DFT results

- interstitial O near the interface of SiO2 with the polar 4H-SiC faces, (0001) and (000-1), 0.6 Å into the amorphous SiO2 from interface 2, the C face, (000-1), of 4H-SiC against SiO2, bonded to 1 C + 2 Si at charge +2, bonded to 2 Si at charge -2: TASK (remark: one site in one model; one charge is only metastable; its depth differs with its charge; the same calculation in HSE06 missed its lab check) transition level above valence band of 4H-SiC (+2/0) -0.53 eV